Calculated properties

| Compound | System | Functional | Remark | Result |
|---|---|---|---|---|
| amorphous SiO2 (1.4 free OH per nm²) | ligand transfer O* + Hacac → O-H* + acac*, which hands acac to a top Si atom (originally bonded to 4 O), 1.45 nm² supercell | r2SCAN+rVV10 | not checked against measurements; a higher saddle may lie on the way; a lower path may exist; one patch of a glass that a learned potential made; the barrier may be largely the molecule's release from another site; the site is in a strained three-membered ring; the surface is metastable, as it has a lower form | activation barrier (from the adsorbed state) 1.74 eV; transition-state energy (relative to the separated reactants) 0.08 eV; reverse barrier 1.30 eV |
| clean Si(001)-2×1 terminated by a monolayer of Ge | reaction AsH3(g) → AsH2* + H* (dissociative adsorption) at the two atoms of one dimer (bare Ge and bare Ge), 2.36 nm² supercell | HSE06-D3(BJ)//r2SCAN+rVV10 | r2SCAN+rVV10 missed its lab check on barriers | activation barrier (from the adsorbed state) 0.84 eV; transition-state energy (relative to the separated reactants) -0.18 eV; reverse barrier 1.71 eV |
| Si(100)-2×1:H, with a single H on every dimer atom | reaction Si-H* + Hf(MeCp)2Me(OMe) → Si-Hf(MeCp)2Me* + MeOH (Hf(MeCp)2Me(OMe) = methoxo(methyl)bis(methylcyclopentadienyl)hafnium), surface cell area 1.18 nm² | ωB97M-V//r2SCAN+rVV10 | r2SCAN+rVV10 missed its lab check on barriers; a lower path may exist; the saddle may be that of another motion | activation barrier (from the adsorbed state) 1.49 eV; transition-state energy (relative to the separated reactants) 0.64 eV |
| clean germanium (001) surface with a 2×1 reconstruction | reaction H2O(g) → OH* + H* (dissociative adsorption) at neighbouring atoms of two dimers in one row (bare Ge and bare Ge), 2.56 nm² supercell | RPBE//r2SCAN+rVV10 | r2SCAN+rVV10 missed its lab check on barriers | activation barrier (from the adsorbed state) 0.86 eV; transition-state energy (relative to the separated reactants) 0.67 eV; reverse barrier 1.10 eV |
| amorphous Si3N4 film surface with NH2 and NH site densities of 4.3 and 4.3 nm⁻², respectively | reaction N-H* + MoO2Br2 → N-MoO2Br* + HBr, surface cell area 1.16 nm² | optB88-vdW//r2SCAN+rVV10 | r2SCAN+rVV10 missed its lab check on barriers; its edge-sharing tetrahedra may be unusually reactive; one patch of a glass that a learned potential made; the slab has a lower form | activation barrier (from the adsorbed state) 0.54 eV; transition-state energy (relative to the separated reactants) -0.99 eV |
| bare TiN(100) slab | reaction [C2H3O2]* + MoO2Br2 → Br* + [C2H3O2]MoO2Br* at a full inhibitor layer of acetic acid (bound by AcOH → C2H3O2* + ½ H2; 5.6 per nm²), surface cell area 1.78 nm² | optB88-vdW//r2SCAN+rVV10 | not checked against measurements; from a constrained structure, not a true saddle; the adsorbed precursor is ionized, so this holds only at about one per cell; the constraint may raise the top | activation barrier (from the adsorbed state) 1.38 eV |